According to DFT-HSE06, Al2CuO4 (I41/amd, #141) has a calculated minimum direct band gap of 3.15 eV, a crystallographic density Dx of 4.62 g/cm^3 and a ΔE vs. competing phases of 25 meV/atom. In the lab, Al2CuO4 (Fd-3m) shows a density of 4532 kg/m³ (293 K).
According to DFT-r2SCAN, TiFe2B4 (Immm) has a formation energy from the elements of -0.6 eV/atom.
According to DFT-r2SCAN, Os2MgO6 (C2/m, #12) has a maximum magnetic moment on an individual atom of 0.49 Bohr magnetons and a saturation magnetisation μ_0M_s of 0.00 T.
At the r2SCAN+rVV10 level, BiSeO2 (Cm, #8) shows a formation energy from the elements of -1.0 eV/atom.
According to DFT-r2SCAN, In2GdO4 (P-3m1, #164) (remark: the magnetic order is undecided) has a maximum magnetic moment on an individual atom of 6.86 Bohr magnetons, a saturation magnetisation μ_0M_s of 0.00 T, an absolute spin polarisation at the Fermi level of 0.00 % and a min(E_non-FM) − EFM of -4 meV per magnetic atom.
According to derived from DFT (r2SCAN), K3NaAg4N4O12F4 (Pm, #6) has a starting DFT (r2SCAN) gap for G0W0 of 2.04 eV.
According to DFT-r2SCAN, SnBiBaF7 (P21/c, #14) has a volume of 17 Å³/atom.
According to DFT-r2SCAN, a (10-1) slab of RuBi6O12 (P-1, #2) has a specific surface energy of 0.3 J/m2.
At the G₀W₀@r2SCAN level, Ga2SrSi2O8 (P21/c, #14) (start: r²SCAN) shows a smallest vertical quasi-particle gap at the G₀W₀ level with an r²SCAN reference of 7.39 eV and a minimum direct gap minus fundamental gap from G0W0 on top of r2SCAN of 0.00 eV.
According to DFT-r2SCAN, Ti4O4N (I4/m, #87) has a shear modulus of 122 GPa and a Young's modulus E of 309 GPa.
At the DFT-r2SCAN level, Mo2TaC2 (Pbcn, #60) shows a calculated bandgap of 0.0 eV.
According to DFT-r2SCAN, Li7SbSe2 (I4/mmm, #139) has a formation energy from the elements of -1.1 eV/atom.
According to DFT-r2SCAN, Sc3S4 (Fd-3m, #227) (remark: the magnetic order is undecided) has a maximum magnetic moment on an individual atom of 0.09 Bohr magnetons, a saturation magnetisation μ_0M_s of 0.03 T, an absolute spin polarisation at the Fermi level of 13 % and a min(E_non-FM) − EFM of 1.3 meV per magnetic atom.
At the DFT-r2SCAN level, Sn2MnHf (I4/mmm, #139) shows a crystallographic density Dx of 9.40 g/cm^3, a ΔE vs. competing phases of 5 meV/atom, a cohesive energy Ec of 4.25 eV/atom and a DOS at EF of 0.41 per eV per atom.
At the DFT-r2SCAN level, InCu2LaO5 (I4/mcm, #140) shows a volume of 12 Å³/atom.
According to DFT-r2SCAN, Fe4LuB (P6/mmm, #191) has a shear modulus of 92 GPa and a Young's modulus E of 232 GPa.
According to DFT-r2SCAN, Sc3Si (Cmcm, #63) has a calculated bandgap of 0.0 eV.
According to DFT-r2SCAN, Al3YN4 (Pmc21, #26) has a volume of 12 Å³/atom.
According to DFT-r2SCAN, Ag6VBa (P21/m, #11) has a volume of 21 Å³/atom.
At the DFT-r2SCAN level, CuSrAsF7 (P-1, #2) shows a maximum magnetic moment on an individual atom of 0.74 Bohr magnetons, a saturation magnetisation μ_0M_s of 0.00 T and a min(E_non-FM) − EFM of -1 meV per magnetic atom.
At the r2SCAN+rVV10 level, GaBi3Te6 (C2/m, #12) shows a crystallographic density Dx of 7.02 g/cm^3, a ΔE vs. competing phases of 15 meV/atom, a cohesive energy Ec of 2.85 eV/atom and a DOS at EF of 0.05 per eV per atom.
At the DFT-PBEsol level, the (110) surface of Ca2CoPd2Si (C2/m) (no spin) shows a specific surface energy of 1.1 J/m2.
At the r2SCAN+rVV10 level, Hg4PoTe3 (P3121, #152) shows a bulk modulus of 26 GPa.
According to r2SCAN+rVV10, MoV2Se6 (P63/mmc, #194) (remark: the magnetic order is undecided) has a maximum magnetic moment on an individual atom of 1.04 Bohr magnetons, a saturation magnetisation μ_0M_s of 0.00 T and a min(E_non-FM) − EFM of -1 meV per magnetic atom.
At the DFT-r2SCAN level, AgScIr2O6 (C2/m) (remark: the magnetic order is undecided) shows a maximum magnetic moment on an individual atom of 0.09 Bohr magnetons, a saturation magnetisation μ_0M_s of 0.01 T, an absolute spin polarisation at the Fermi level of 2 % and a min(E_non-FM) − EFM of 0.0 meV per magnetic atom.
At the DFT-HSE06 level, PbFe2O4 (I-4) shows a maximum magnetic moment on an individual atom of 3.74 Bohr magnetons, a saturation magnetisation μ_0M_s of 0.00 T and a min(E_non-FM) − EFM of -301 meV per magnetic atom.
According to DFT-r2SCAN, a (211) slab of PtPdMn (Pmmm, #47) has a specific surface energy of 1.9 J/m2.
According to r2SCAN+U, TlFeCO4 (P4/nmm) has a magnetic moment of 0.0 Bohr magnetons per atom.
According to r2SCAN+U+rVV10, WFeCl6 (P-31m, #162) (remark: the magnetic order is undecided) has a magnetic moment of 0.0 Bohr magnetons per atom.
At the r2SCAN+DMFT at 600 K with a fixed double counting, paramagnetic level, FeWB (Pnma, #62) (double counting: fixed, kelvin: 600) shows a calculated paramagnetic-phase band gap from dynamical mean-field theory of 0.0 eV.
At the DFT-r2SCAN level, the (110) surface of V5Fe10Ga4Si (I4/m) shows an electron work function of 4.2 eV.
According to DFT-r2SCAN, BeO (Pnma, #62) has a crystallographic density Dx of 2.71 g/cm^3, a ΔE vs. competing phases of 68 meV/atom and a cohesive energy Ec of 6.23 eV/atom. As measured, BeO (P63mc) has a cohesive energy of 1183.1 kJ/mol (298 K, standard enthalpy of atomisation). As measured, BeO (alpha, P63mc) has a density of 3.03 g/cm³ (300 K).